First-principles data

* NaCl-type CHf, niobium dopant on a hafnium site (NbHf), dopant: Nb, 12.5%: LDA lattice constant a 4.557 Å, mean distance from the doped site to its 6 nearest neighbours 2.252 Å, change in volume per atom -1.365 %
* Nb4CoSi (niobium cobalt silicide) [P4/mcc], arsenic dopant on a silicon site (AsSi), substitution level 1/4: PBE density of states within about 0.4 eV of the Fermi level 0.874 states/eV per atom
* GaAlSb2 (gallium aluminum antimonide) [R3m], (11-20) face, 11.0 Å thin film: PBE ionization potential 4.7 eV
* CdS2SeZn2 [Imm2], chlorine dopant on a selenium site (ClSe), substitution level 1/5: PBE substitution energy 0.7 eV
* Bi4TeS5, sheet: PBE0@PBE electron affinity 4.8 eV
* HfTaTi2O8 (hafnium tantalum titanium oxide) [C2/m]: PBEsol formation energy -3.2 eV/atom
* Ga2Ge2O7 [C2/c]: PW91 electron effective mass 0.29 m_e
* RuNi3 [Pmmn]: PBE density of states within about 0.2 eV of the Fermi level 1.779 states/eV per atom
* BaCl2 (barium chloride), thin film exposing the (001) face, roughly 9 Å in thickness, outermost Cl sites occupied by I: LDA ionization potential 6.6 eV
* Au5K [P6/mmm, #191], K-site Rb, 1 of 6 replaced: PBE substitution energy 0.2 eV
* MoS2Se2W [Cm], two-dimensional structure, 1 monolayer: optB88-vdW cleavage energy 0.4 J/m2
* NbSe2 (niobium selenide) [P63/mmc]: PBE+D3(BJ) lattice constant a 3.424 Å, lattice constant c 12.17 Å, density 6.742 g/cm³, mean distance to the nearest neighbour 2.593 Å, mean spacing of the layers 6.084 Å [experiment: a = 3.45, c = 12.54 Å (X-ray diffraction), density = 6.28 g/cm³]
* Al4As3P [Pmm2]: PBEsol lattice constant a 3.982 Å, lattice constant b 7.965 Å, lattice constant c 5.631 Å
* alpha-GeSe [Pnma], two-dimensional structure, 1 monolayer: MACE-MPA-0 (machine-learned potential) (remark: doubtful: it includes the strain energy of another functional's geometry) formation energy -0.2 eV/atom
* NbV, (100) film, about 8 Å thick, with W for the outermost V: LDA (remark: doubtful) work function 4.2 eV
* (110)-oriented AlAsGeSe surface [P4/mmm], 16.4 Å thin film: AM05 (remark: doubtful: it includes the strain energy of another functional's geometry) surface energy 0.2 J/m2
* HfTi2N3 (hafnium titanium nitride) [P-3m1]: LAK density of states within about 0.4 eV of the Fermi level 0.362 states/eV per atom
* Mg3Ni3As4 [R3m], Li substituting for Mg, 1 in 9: PBE density of states within about 0.4 eV of the Fermi level 0.420 states/eV per atom
* Zn6SSe3Te2 [P3m1], neutral Te vacancy (site 1 of 2), 36-atom cell: PBE mean outward shift of the defect site's first shell of neighbours -0.220 Å, largest shift of a host atom 0.813 Å
* GeS, P substituting for S in a sheet, 1 in 16: LDA work function 4.9 eV
* HfTiSe4 (hafnium titanium selenide) [C2/m]: r2SCAN (remark: doubtful: the gap is so narrow that the bands may be crossed or inverted) calculated smallest direct gap 0.055 eV
* As2CdSi, thin film exposing the (11-20) face, thickness t ≈ 8 Å (ordered-cell indices), P substitution at the outermost As sites: PW91 electron affinity 4.5 eV
* NbW2S6 (niobium tungsten sulfide) [Cm]: PBE+D3(BJ) formation energy -1.0 eV/atom
* CMo3P2 [R32]: vdW-DF density of states within about 0.4 eV of the Fermi level 0.433 states/eV per atom